At the HSE06 ΔSCF on r2SCAN geometries level, a Ga atom (with a share of the trapped electrons; neighbours O at 1.87, 1.89 and 1.91 Å; nearest metal Ga at 2.42 Å; 1.61 Å from the defect) at an O vacancy holding one H (charge -1; as H on metal; the missing O was bonded to 2 Ga and 1 Zn; nearest metals Ga at 1.6 Å, Ga at 1.6 Å, Zn at 2.3 Å, Ga at 2.9 Å and Ga at 3.1 Å) in a-Ga-Zn-O (cation ratio Ga:Zn = 5:1) (remark: not checked against measurements; a learned potential made the glass; metals trap two of the electrons; without the cell's charged background, about 0.2 eV higher per unit of positive charge) shows a core-level Ga 2p binding-energy shift (relative to its element's mean in the defect-free film) of -0.65 eV.

According to r2SCAN ΔSCF, a Ga atom (with a share of the trapped electrons; neighbours O at 1.91, 1.95 and 2.02 Å; nearest metal In at 2.67 Å; 4.46 Å from the defect) at interstitial H (charge -1; as a hydroxyl; nearest metals Ga at 2.3 Å, Ga at 2.5 Å, In at 2.5 Å, In at 3.2 Å and In at 3.2 Å) in amorphous In-Ga oxide (In:Ga = 1:1) (remark: not checked against measurements; a learned potential made the glass; metals trap two of the electrons, and in HSE06 such forms are almost never as stable as charge +1; includes a lasting rearrangement of the glass; without the cell's charged background, about 0.2 eV higher per unit of positive charge) has a core-level Ga 2p binding-energy shift (relative to its element's mean in the defect-free film) of -0.48 eV.

At the LAK ΔSCF on r2SCAN geometries level, a Ga atom (with a share of the trapped electrons; neighbours O at 1.85, 1.88 and 1.89 Å; nearest metal Ga at 2.47 Å; 1.59 Å from the defect) at an O vacancy (charge 0; the missing O was bonded to 1 In and 2 Ga; nearest metals Ga at 1.6 Å, Ga at 1.6 Å, In at 2.9 Å, Ga at 3.1 Å and Zn at 3.1 Å) in amorphous 1:2:1 indium-gallium-zinc oxide (remark: not checked against measurements; a learned potential made the glass) shows a core-level Ga 2p binding-energy shift (relative to its element's mean in the defect-free film) of -0.70 eV.